Computed values

At the r2SCAN+rVV10 level, RuSb4 (C2/c) shows an atomic volume of 26.3 Å³/atom.

At the r2SCAN meta-GGA level, Li₂Sr₂Ge₃ (Cmcm) shows a first-neighbor distance r(Ge–Ge) of 2.47 angstrom, a first-neighbor distance r(Li–Li) of 2.75 angstrom, a shortest Li–Ge bond length of 2.77 angstrom, a shortest Li–Sr bond length of 3.24 angstrom and a shortest Sr–Ge bond length of 3.25 angstrom.

According to r2SCAN meta-GGA, Nb2Co3Zn (P63/mmc) has an unscreened plasma frequency of 3.02 eV, a Fermi velocity vF (rms) of 2.25 ×10⁵ m/s, an interconnect figure of merit ρλ of 13.7 ×10⁻¹⁶ Ω m², a ħω_p,min of 2.97 eV, an ωp,max of 3.13 eV and an electrical resistivity times electron mean free path (ρ·λ) for transport along the best axis of 13.0 ×10⁻¹⁶ Ω m².

According to r2SCAN+rVV10, ScHBrCl (P6₃mc) has a Vzz(Sc) of 1.94 ×10²¹ V/m², a scandium electric field gradient (EFG) asymmetry parameter of 0.00, an absolute value of eQV_zz/h at the scandium nucleus of 10.3 MHz, a highest nuclear quadrupole resonance frequency of scandium of 2.21 MHz, a Vzz(H) of -0.56 ×10²¹ V/m² and a hydrogen electric field gradient (EFG) asymmetry parameter of 0.00.

At the r2SCAN meta-GGA level, Ti₆RuAl (C2/m) shows an Im ε_inter at ħω = 0.5 eV of 72, an Im ε_inter at ħω = 0.75 eV of 58, an Im ε_inter at ħω = 1 eV of 42, an Im ε_inter at ħω = 1.25 eV of 32, an Im ε_inter at ħω = 1.5 eV of 29 and an Im ε_inter at ħω = 2 eV of 26.

According to r2SCAN meta-GGA, TiNbPtAl (Pmmm) has a shortest Pt–Al bond length of 2.76 angstrom and a shortest Ti–Nb bond length of 2.76 angstrom.

At the HSE06 hybrid DFT level, FeV₃S₆ (P6₃22) shows a computed direct band gap of 0.77 eV.

At the r2SCAN meta-GGA level, Th(SeO₃)₂ (P2₁/c) shows a bulk modulus K of 42 GPa.

At the r2SCAN meta-GGA level, Sc2MgGa (P4/mmm) (remark: metallic, and in good metals electrons carry most of the heat) shows an electronic contribution to the thermal conductivity (WF law, PBEsol, 300 K) of 23 W/mK, a B/G of 1.69, a longitudinal wave speed cL of 5.63 km s⁻¹, a shear wave velocity of 3.23 km s⁻¹, a mean sound speed of 3.59 km s⁻¹, a TD of 390 K and a κL,min of 0.89 W/mK.

At the r2SCAN meta-GGA level, CaAg₄Au₈ (I4/mmm) shows a n(Ag 4d) per atom summed over filled states of 9.8, an occupied Ag 4d band centre relative to EF of -4.79 eV, a n(Au 5d) per atom summed over filled states of 9.8 and an occupied Au 5d band centre relative to EF of -4.10 eV.

According to r2SCAN meta-GGA, Sc4GeAsSe2 (P2/m) has an absorption cross section per unit volume of a small sphere in water from 400 to 700 nm of 15 μm²/μm³ and an absorption cross section per unit volume of a small sphere in water from 700 to 1350 nm of 6.4 μm²/μm³.

At the r2SCAN+rVV10 level, C₄H₂₆B₁₄N₄O₂₆ (P-1) shows a CBM effective mass of 0.97 m₀.

At the r2SCAN meta-GGA level, Zr₂FeIn (P4/mmm) shows an orbital-resolved DOS at EF for Zr 4d (eV⁻¹ per Zr atom) of 0.53, an orbital-resolved DOS at EF for Fe 3d (eV⁻¹ per Fe atom) of 0.32, an orbital-resolved DOS at EF for In 5s (eV⁻¹ per In atom) of 0.010 and an orbital-resolved DOS at EF for In 5p (eV⁻¹ per In atom) of 0.14.

At the r2SCAN meta-GGA level, Y₂RuPd (P4/mmm) shows a DOS at the Fermi level of 0.34 per eV per atom.

According to r2SCAN meta-GGA, NiRh₂Ir₂ (Immm) has a CIELAB lightness L* of 91, a CIELAB a* of -1, a b* of 2 and a C*ab of 2.

At the r2SCAN meta-GGA level, CaLaIn2 (P4/mmm) shows an average QTAIM charge of Ca of 1.32 e, an average QTAIM charge of La of 1.22 e and an average QTAIM charge of In of -1.27 e.